Simulation summary

a-GaZnO (Ga:Zn = 1:2), Zn atom (bonded to 4 O; 3.94 Å from the defect) at an O vacancy (charge 0; the missing O was bonded to 3 Ga and 1 Zn; nearest metals Ga at 1.6 Å, Ga at 1.7 Å, Ga at 2.1 Å, Zn at 2.4 Å and Ga at 3.1 Å) by LAK on r2SCAN geometries (remark: such values missed their lab check; a learned potential made the glass) => quadrupole coupling C_Q of ⁶⁷Zn 23.6 MHz
a-GaZnO (Ga:Zn = 1:1), Zn atom (bonded to 4 O at 1.90 to 2.21 Å), pristine structure from quench run 5 by HSE06 on r2SCAN geometries (remark: such values missed their lab check; a learned potential made the glass) => quadrupole coupling C_Q of ⁶⁷Zn -23.5 MHz